Calculated properties

Task: estimate the PBEsol result for Zr6CN5 [C2/m] (ε_[010] = +2%, uniaxial).
Answer: D(E) averaged from about 0.4 eV below to about 0.4 eV above EF 0.287 states/eV per atom, strain energy 5.628 meV atom⁻¹ and tension-positive uniaxial stress 7.549 GPa

Task: estimate the WC result for Sr2Pd3ZnGe4 [P-4m2].
Answer: D(E) averaged from about 0.2 eV below to about 0.2 eV above EF 0.450 states/eV per atom

Q: What does BLYP give for Sc3RuIr2Al3 [P-62m] (remark: doubtful)?
A: The D(E) averaged from about 0.2 eV below to about 0.2 eV above EF is 0.795 states/eV per atom.

Q: What does M06-HF give for CsAlS2 [Immm] (pressurized to 8 GPa)?
A: The calculated bandgap energy is 8.40 eV.